Calculated properties

HSE06 gives hexagonal NaLa2(CO3)3F (space group No. 187) a theoretical least direct gap of 6.02 eV and a theoretical band gap with spin-orbit coupling of 6.02 eV.
HSE06 predicts that Li2BaAsP (space group I4mm) has a theoretical least direct gap of 1.01 eV and a theoretical band gap with spin-orbit coupling of 0.81 eV.
HSE06 predicts that cubic Mg3HgSe4 (space group No. 215) has a theoretical least direct gap of 2.33 eV, a theoretical band gap with spin-orbit coupling of 2.20 eV and a theoretical least direct gap with spin-orbit coupling of 2.20 eV.
HSE06 gives Na2CeCdSe4 (space group P2/m) a theoretical least direct gap of 1.51 eV, a theoretical band gap with spin-orbit coupling of 1.40 eV and a theoretical least direct gap with spin-orbit coupling of 1.40 eV.
HSE06 gives K2CaMgP2 (space group Ibam) a theoretical least direct gap of 2.59 eV and a theoretical band gap with spin-orbit coupling of 2.31 eV.
r2SCAN+rVV10 gives rhombohedral Sr9As4S15 (space group No. 160) a theoretical least direct gap of 2.41 eV.
HSE06 predicts that monoclinic Hg3SnTe2F6 (space group No. 12) has a theoretical least direct gap of 3.38 eV, a theoretical band gap with spin-orbit coupling of 3.08 eV and a theoretical least direct gap with spin-orbit coupling of 3.25 eV.
HSE06 gives Na2Pd(OH)6 (space group P-3) a theoretical least direct gap of 3.95 eV and a theoretical band gap with spin-orbit coupling of 3.92 eV.